Computed values

r2SCAN predicts that TiVZn6 (No. 123) has an elastic tensor component C11 of 140 GPa, an elastic tensor component C12 of 80.4 GPa, an elastic tensor component C13 of 93.5 GPa, an elastic tensor component C33 of 151 GPa, an elastic tensor component C44 of 87.6 GPa and an elastic tensor component C66 of 88.7 GPa.

HSE06 gives FFeNaO4P (No. 15) a calculated bandgap of 3.7 eV.

r2SCAN predicts that Nb6PtTa (No. 38) has an atomic volume of 17 A^3/atom.

r2SCAN+rVV10 predicts that Cs3Pm3PuS8 (No. 166) (remark: 4f levels left out) has an energy above the convex hull of 16 meV atom⁻¹, a theoretical density of 4.62 g/cm³ and a total magnetic moment without the 4f contribution of 0.00 μB per formula unit.

r2SCAN gives LaNiPdGe2 (I-4m2) an imaginary part of the interband dielectric function at 3 eV of 9.5 and an imaginary part of the interband dielectric function at 5 eV of 11.

r2SCAN gives OPdTi3 (No. 140) a mean atoms-in-molecules (AIM) charge on Ti of 1.26 e, a mean atoms-in-molecules (AIM) charge on Pd of -2.23 e and a mean atoms-in-molecules (AIM) charge on O of -1.55 e.

r2SCAN gives NbO4Rh (No. 12) a calculated Eg^dir of 1.14 eV.

r2SCAN predicts that AuNi2Pt (No. 129) has an electronic DOS at the Fermi energy of 0.91 per eV per atom.

r2SCAN predicts that ZrVFe (Imma) has a saturation magnetisation μ_0M_s of 0.11 T and a spin polarization at EF of 22 %.

r2SCAN predicts that Ir2Lu5 (No. 15) has a ΔHf of -0.8 eV per atom.

r2SCAN gives Y2Co4InGe3 (P-4m2) an Y-4d N(EF) per eV per Y atom of 0.51, a Co-3d N(EF) per eV per Co atom of 0.73, an In-5s N(EF) per eV per In atom of 0.031, an In-5p N(EF) per eV per In atom of 0.25, a Ge-4s N(EF) per eV per Ge atom of 0.024 and a Ge-4p N(EF) per eV per Ge atom of 0.28.

HSE06 predicts that BaInSb (P3m1) has a calculated Eg^dir of 0.83 eV, a calculated electronic band gap Eg with SOC included of 0.55 eV and a calculated Eg^dir (with SOC) of 0.70 eV.